DFT results

crystal  space group  system  method  remark  result
IrRhCoCu  P3m1  -  r²SCAN  -  longitudinal sound velocity v_l (polycrystalline) 5.342 km s⁻¹; polycrystalline transverse sound velocity 2.797 km s⁻¹; θ_D^el 397.1 K
orthorhombic Cd3S2Te  #43  substitutional I on the S site (site 3 of 3), 1-in-8 replacement  r2SCAN+D3(BJ)  doubtful: it includes the strain energy of another functional's geometry  substitutional energy 1.4 eV
cubic VCrFeSi  #216  -  GGA-PBEsol  -  bulk modulus 251 GPa
tetragonal Pu2Ni2Sn  #127  (100)-oriented surface, film thickness 10.5 Å  LDA  not the ground state  magnetic moment 2.1 μB per atom
hexagonal CaPt3PdB  #191  -  r²SCAN  -  a-axis lattice constant 5.446 Å; c lattice constant 7.569 Å
hexagonal TiRhP  #189  (10-10)-oriented surface, film thickness 16.2 Å  GGA-PBEsol  -  work function Φ 3.8 eV
tetragonal TaNb3Sn8  #89  -  HSE  -  atomic volume 22 A^3/atom
monoclinic Zr8N3O2  #12  (110)-oriented surface, film thickness 16.5 Å  r2SCAN+D3(BJ)-ATM  -  electronic DOS in a window of about ±0.2 eV centered on the Fermi energy 0.551 states/eV per atom
orthorhombic CsKAgSb  #40  (110)-oriented surface, film thickness 10.2 Å  HISS  -  electron affinity χ 1.3 eV
tetragonal TiWCu  #129  -  BEEF-vdW  -  atomic volume 15 A^3/atom
monoclinic LaTaO4  P21/c  Sn substituting for Ta, 12.5% Sn  HISS  -  calculated largest eigenvalue gap in the neighborhood of the Fermi level 3.122 eV; calculated highest occupied to lowest unoccupied eigenvalue gap 2.947 eV; total spin moment m_s of the cell 1 μB; maximum site-projected spin moment 0.835 μB
monoclinic Ti2Nb2C3  #12  (001)-oriented surface, film thickness 15.8 Å  v2-sregTM  -  electronic DOS in a window of about ±0.2 eV centered on the Fermi energy 0.557 states/eV per atom
tetragonal SrScHfPt2  #119  -  HSE  -  electronic DOS in a window of about ±0.2 eV centered on the Fermi energy 0.752 states/eV per atom
tetragonal RbMgSb  #129  (100)-oriented surface, film thickness 12.1 Å  r²SCAN  -  specific surface energy 0.4 J/m^2
Au4In2Sb  R-3m  -  HSE12  -  electronic DOS in a window of about ±0.2 eV centered on the Fermi energy 0.345 states/eV per atom
Ca2GaGeAs  P21/m  (010) surface, 8.3 Å film  r2SCAN+D3(BJ)  doubtful: it includes the strain energy of another functional's geometry  specific surface energy 1.0 J/m^2
rhombohedral Li4CuBr5  #160  substitutional Cl on the Br site (site 3 of 5), 1-in-15 replacement  HSE  doubtful: it includes the strain energy of another functional's geometry  substitutional energy -0.2 eV
monoclinic In3Ga2AlSb6  #3  substitutional Pb on the Ga site, 1-in-4 replacement  r²SCAN  -  a-axis lattice constant 6.425 Å; length of lattice vector b 6.427 Å; c lattice constant 10.13 Å; ⟨d⟩ from the doped site to its 4 NNs 2.970 Å; ΔV_atom/V_atom 3.451 %
rhombohedral Mn2Bi3  #167  -  r²SCAN  -  magnetic moment 1.4 μB per atom
Cu10Sn3  P63/m  Cd substituting for Sn, 1 in 6  HSE  doubtful  electronic DOS in a window of about ±0.4 eV centered on the Fermi energy 0.166 states/eV per atom
monoclinic Sc2CrC2  #12  -  GGA-PBEsol  -  electronic DOS in a window of about ±0.4 eV centered on the Fermi energy 0.597 states/eV per atom
orthorhombic Mg8PSe7  #74  intermediate pair  PBEsol+D3(BJ)  -  total spin moment m_s of the cell 2 μB; maximum site-projected spin moment 0.297 μB
Ta2PdSe6  C2/m  neutral Ta-on-Pd antisite, 45-atom cell, from the pure elements  rVV10  -  defect formation enthalpy ΔH_f 0.7 eV
monoclinic Tl2ReBr6  #12  isolated sheet, 2L  vdW-DF2  not the ground state  ionization potential 5.9 eV